* Zr3WN6 (space group Cmc2_1, No. 36), neutral Va_N (site 3 of 4), 40 atoms per supercell: GGA-PBEsol average nearest-neighbor outward relaxation at the defect site 0.136 Å, maximum host-atom displacement 0.163 Å
* Ga5As4Sb (space group I-4m2), neutral As vacancy (site 1 of 2), 30-atom cell: r²SCAN average nearest-neighbor outward relaxation at the defect site -0.169 Å, maximum host-atom displacement 0.855 Å
* tetragonal Sr2CoOsO6, neutral Co_Os, 40 atoms per supercell: r²SCAN average nearest-neighbor outward relaxation at the defect site 0.021 Å, maximum host-atom displacement 0.181 Å
* Ta3V2C5 (space group R-3m), neutral C vacancy (next to 6 V), 40-atom cell: r²SCAN average nearest-neighbor outward relaxation at the defect site 0.143 Å, maximum host-atom displacement 0.143 Å
* Ti3CrN4 (space group Pmmm, No. 47), neutral Va_Ti (site 2 of 2), 32 atoms per supercell: r²SCAN average nearest-neighbor outward relaxation at the defect site 0.051 Å, maximum host-atom displacement 0.066 Å
* La4GePTe2 (space group P2/m, No. 10), neutral Va_La (next to 1 Ge, 2 P and 3 Te), 32 atoms per supercell: r²SCAN average nearest-neighbor outward relaxation at the defect site 0.095 Å, maximum host-atom displacement 0.200 Å
* ZrTaIr6 (space group P4/mmm, No. 123), neutral Zr_Ir (site 1 of 2), 32 atoms per supercell: r²SCAN average nearest-neighbor outward relaxation at the defect site 0.047 Å, maximum host-atom displacement 0.138 Å
* CdZn6S7 (space group C2, No. 5), neutral Va_Zn (site 3 of 3), 28 atoms per supercell: r²SCAN average nearest-neighbor outward relaxation at the defect site -0.031 Å, maximum host-atom displacement 0.100 Å
* In2GaAlN4 (space group Amm2), neutral N vacancy (next to 2 Ga and 2 In), 32-atom cell: r²SCAN average nearest-neighbor outward relaxation at the defect site -0.039 Å, maximum host-atom displacement 0.198 Å
* Ca2RhZn3 (space group R-3m, No. 166), neutral Rh_Ca, 24 atoms per supercell: r²SCAN average nearest-neighbor outward relaxation at the defect site -0.089 Å, maximum host-atom displacement 0.370 Å
* Y2ScGa9 (space group P4/mmm), neutral Ga vacancy (site 3 of 4), 48-atom cell: r²SCAN average nearest-neighbor outward relaxation at the defect site -0.037 Å, maximum host-atom displacement 0.159 Å
* InGa3Al2N6 (space group P2, No. 3), neutral In_Ga (site 1 of 2), 24 atoms per supercell: r²SCAN average nearest-neighbor outward relaxation at the defect site 0.138 Å, maximum host-atom displacement 0.147 Å
* InGa5P3As3 (space group P3m1), neutral Ga vacancy (site 5 of 5), 36-atom cell: r²SCAN average nearest-neighbor outward relaxation at the defect site -0.200 Å, maximum host-atom displacement 0.230 Å
* TiTaGe (space group I4/mmm, No. 139), neutral Va_Ta, 30 atoms per supercell: r²SCAN average nearest-neighbor outward relaxation at the defect site -0.070 Å, maximum host-atom displacement 0.258 Å
* Co2PtNi2Al5 (space group P4mm, No. 99), neutral Al_Ni (site 1 of 2), 40 atoms per supercell: r²SCAN average nearest-neighbor outward relaxation at the defect site 0.116 Å, maximum host-atom displacement 0.346 Å
* Ba2Ir2BGe2 (space group C2/m, No. 12), neutral Va_B, 28 atoms per supercell: r²SCAN average nearest-neighbor outward relaxation at the defect site 0.419 Å, maximum host-atom displacement 0.423 Å